First-principles data

Calculations on Ni6Y5 (space group Cmmm) with DFT (r2SCAN) yield a (ρλ)_max (worst transport axis) of 38.3 ×10⁻¹⁶ Ω m².